Simulation summary

[HSE06 on r2SCAN+rVV10 geometries] wurtzite BeO doped with 16.7% Mg on the cation sites, stress-free, single Be40Mg8O48 special quasirandom structure, collective polarization reversal through the hexagonal-BN-like intermediate (remark: not checked against measurements): polarization switching barrier = 236.8 meV per formula unit
[RPBE//rev-vdW-DF2] RuOF4 adsorbed on the Ru(0001) surface precovered with 11.8 × 10^14 F atoms/cm², surface cell area 1.02 nm² (remark: the same calculation in rev-vdW-DF2 missed its lab check on clean surfaces): chemisorption or physisorption energy (negative if bound) = 0.10 eV
[HSE06 on r2SCAN geometries] amorphous 2:3:1 indium-gallium-zinc oxide, O atom (bonded to 2 Ga and 1 Zn; 3.28 Å from the defect) at an O vacancy (charge +2; the missing O was bonded to 3 In and 1 Ga; nearest metals In at 2.4 Å, In at 2.4 Å, In at 2.5 Å, Ga at 2.6 Å and Ga at 2.6 Å) (remark: such values missed their lab check; a learned potential made the glass; includes a lasting rearrangement of the glass): ¹⁷O NMR quadrupolar coupling parameter C_Q = 5.56 MHz
[DFT-r2SCAN] am-InGaZnO4, Ga atom (bonded to 5 O; to 6 O without the defect; 2.34 Å from the defect) at an O vacancy holding one H (charge -1; as H on metal; the missing O was bonded to 2 In, 1 Ga and 1 Zn; nearest metals In at 1.8 Å, Zn at 1.9 Å, Ga at 2.3 Å, In at 2.6 Å and Zn at 3.0 Å) (remark: not checked against measurements; a learned potential made the glass; it may ionize in a larger cell; metals trap two of the electrons, and in HSE06 such forms are almost never as stable as charge +1; without the cell's charged background, about 0.2 eV higher per unit of positive charge; with the core hole its sign may differ): initial-state gallium 1s core-electron binding energy minus its mean value in the film without defects = -0.21 eV, change in the atom's initial-state Ga 1s binding energy on introducing the defect = 0.25 eV
[r2SCAN with a full core hole] amorphous 1:1:4 indium-gallium-zinc oxide, O atom (of a hydroxyl; neighbours Zn at 1.97 Å (which has 5 O), Zn at 2.07 Å (5 O), Zn at 2.09 Å (5 O); H at 0.970 Å; 0.97 Å from the defect) at interstitial H (charge +1; as a hydroxyl; nearest metals Zn at 2.4 Å, Zn at 2.4 Å, Zn at 2.5 Å, Zn at 2.7 Å and In at 2.7 Å), spectrum broadened by 1 eV, photon energies calibrated using the experimental ZnO peak (remark: not checked against measurements; a learned potential made the glass): σ_peak (O K-edge absorption, 1st of 2 peaks) = 1.28 Mb, maximum cross-section σ_max of O K-edge absorption peak 2 of 2 = 0.71 Mb
[HSE06 on r2SCAN geometries] amorphous In-Ga-Zn oxide (In:Ga:Zn = 5:1:3), metal atom (of those within 4 Å) whose 1s level changes most at an O vacancy (charge +2) (remark: such values missed their lab check, which had only other elements; a learned potential made the glass; some sites aren't minima in HSE06; some sites include a lasting rearrangement of the glass): mean absolute ¹¹⁵In NQCC (C_Q) for 13 sites occupied by In = 282 MHz, smallest absolute ¹¹⁵In quadrupole coupling constant C_Q among 13 sites where the atom is In = 132 MHz, largest absolute ¹¹⁵In quadrupole coupling constant C_Q among 13 sites where the atom is In = 394 MHz, 1σ variation over 13 In sites in the unsigned ¹¹⁵In NMR quadrupolar coupling C_Q = 73 MHz
[r2SCAN ΔSCF on HSE06 geometries] ZrO2 on Al2O3 (both amorphous), Zr atom (bonded to 7 O at 2.12 to 2.36 Å; 1.9 Å from the defect's centre; 2.6 Å into the amorphous ZrO2 from the interface) at an O vacancy (charge 0; 4.2 Å into the amorphous ZrO2 from the interface) in a stack (remark: atoms' shifts narrowly missed their lab check; one small model of the interface; includes a wider rearrangement of the stack): ΔBE(Zr 3d) vs. the interior mean of defect-free amorphous ZrO2 = -1.09 eV
[r2SCAN on HSE06 geometries] 4H-SiC, complex of vanadium on the Si site and C on the Si site, 4H polytype, charge -1, spin 1, on the quasi-cubic site of Si and the quasi-cubic site of Si, about C1 symmetry, nucleus: Si with 4 C at 1.83 to 1.90 Å, 3.13 Å from the atom with the most spin (remark: the isotropic part lacks core polarization): ²⁹Si isotropic hf coupling (Axx + Ayy + Azz)/3 = -24.0 MHz, anisotropic ²⁹Si hyperfine constant b (A∥ = a + 2b) = -0.93 MHz
[ωB97X-D3(BJ)] gaseous Hf(OMe)4(thf)⁺, doublet, cation of: tetramethoxo(tetrahydrofuran)hafnium: length of the shortest bond between central Hf and ligand O = 1.912 Å, maximum centre-to-ligand Hf–O distance = 2.274 Å, minimum O-Hf-O angle = 81 °, ∠(O–Hf–O)_max = 173 °
[rev-vdW-DF2 on r2SCAN+rVV10 geometries] amorphous TiO2, reaction Ti-O + CH3OH → Ti-OCH3 + H-O of one molecule with one Ti-O bond, lowest found in a search over such bonds (remark: the same calculation in r2SCAN+rVV10 missed its lab check on reaction energies; a learned potential made the glass; the search is unsure in glasses with a metal; the attacked bond doesn't fully break; includes a lasting rearrangement of the glass): net reaction energy E_rxn (reference: molecule in vacuum and empty glass matrix, negative values favorable) = 0.04 eV
[PBE0-D3(BJ)/SMD//B3LYP-D4] aqueous cleavage of the Si-Si bond of SiF-Si at a corner of a ten-atom cage cut from silicon and capped with H, as on a (111) face (a cluster model of silicon) by water (helped by NH3), 3 added explicit waters, c(etchant) = 1 mol/L, along the associative path (remark: this method missed its lab check): ΔG(separated reactants → reactant complex) at 25 °C = 27.9 kJ mol⁻¹, free energy of TS1 (Si–O formation with H transfer) relative to the isolated reactants at 25 °C = 46.1 kJ mol⁻¹, ΔG(INT1, adduct) at 25 °C relative to separated reactants = 21.3 kJ mol⁻¹, Gibbs free energy of the second intermediate (bond cleaved, new group on the central atom) relative to the separated reactants at 25 °C = 29.7 kJ mol⁻¹, Gibbs energy ΔG of transition state 3 (hydrogen transfer step) with respect to infinitely separated reactants at 25 °C = 47.7 kJ mol⁻¹, ΔG(separated reactants → product complex) at 25 °C = -46.6 kJ mol⁻¹
[HSE06 on r2SCAN geometries] amorphous ternary oxide containing indium and zinc in a mole ratio of 2 to 1, O atom (bonded to 4 In; 3.54 Å from the defect) at an O vacancy (charge +2; the missing O was bonded to 2 In and 2 Zn; nearest metals Zn at 2.1 Å, In at 2.4 Å, Zn at 2.5 Å, In at 2.7 Å and In at 3.2 Å) (remark: such values missed their lab check; a learned potential made the glass; the sign means little, as η is near 1): ¹⁷O NMR quadrupolar coupling parameter C_Q = -2.32 MHz